Computed values

Within r2SCAN+rVV10, cadmium fluorosulfate (CdS2O6F2) (space group P-3) is found to have a n(F 2p) per atom summed over filled states of 5.4 and a fluorine 2p band centre (filled states only, valence band top at zero) of -4.80 eV. Within r²SCAN, Co3Fe4 (space group I4/mmm) is found to have a n(Fe 3d) per atom summed over filled states of 6.7, an iron 3d band centre (filled states only, Fermi level at zero) of -3.31 eV, a n(Co 3d) per atom summed over filled states of 7.8 and a cobalt 3d band centre (filled states only, Fermi level at zero) of -2.96 eV. Within r²SCAN, Y2NiCu3Al4 (space group P-4m2) is found to have a n(Y 4d) per atom summed over filled states of 2.1, an yttrium 4d band centre (filled states only, Fermi level at zero) of -2.17 eV, a n(Ni 3d) per atom summed over filled states of 8.9, a nickel 3d band centre (filled states only, Fermi level at zero) of -1.88 eV, a n(Cu 3d) per atom summed over filled states of 9.7 and a copper 3d band centre (filled states only, Fermi level at zero) of -3.64 eV. Within r²SCAN, Fe6GaGe (space group P4/mmm) is found to have a n(Fe 3d) per atom summed over filled states of 6.8, an iron 3d band centre (filled states only, Fermi level at zero) of -2.75 eV, a n(Ga 4s) per atom summed over filled states of 1.3, a gallium 4s band centre (filled states only, Fermi level at zero) of -7.73 eV, a n(Ga 4p) per atom summed over filled states of 2.7 and a gallium 4p band centre (filled states only, Fermi level at zero) of -4.06 eV. IrRuV6 (space group Amm2) was studied in r²SCAN, where its n(V 3d) per atom summed over filled states equals 3.9, its vanadium 3d band centre (filled states only, Fermi level at zero) equals -1.94 eV, its n(Ru 4d) per atom summed over filled states equals 7.3, its ruthenium 4d band centre (filled states only, Fermi level at zero) equals -3.40 eV, its n(Ir 5d) per atom summed over filled states equals 7.8 and its iridium 5d band centre (filled states only, Fermi level at zero) equals -4.30 eV. Within r2SCAN+U, Fe2GeO5 (space group P-1) is found to have a n(Fe 3d) per atom summed over filled states of 5.6, an iron 3d band centre (filled states only, valence band top at zero) of -5.95 eV, a n(Ge 4s) per atom summed over filled states of 0.5, a germanium 4s band centre (filled states only, valence band top at zero) of -7.90 eV, a n(Ge 4p) per atom summed over filled states of 0.9 and a germanium 4p band centre (filled states only, valence band top at zero) of -4.72 eV. InLaTe2 (space group R-3m) was studied in r2SCAN+rVV10, where its n(La 5d) per atom summed over filled states equals 1.9, its n(La 4f) per atom summed over filled states equals 0.2, its lanthanum 4f band centre (filled states only, valence band top at zero) equals -2.17 eV, its n(In 5s) per atom summed over filled states equals 1.9, its indium 5s band centre (filled states only, valence band top at zero) equals -3.85 eV and its n(In 5p) per atom summed over filled states equals 1.1. Within r²SCAN, Cr3Ta2Ge (space group R-3m) is found to have a n(Ge 4p) per atom summed over filled states of 3.0 and a germanium 4p band centre (filled states only, Fermi level at zero) of -4.46 eV.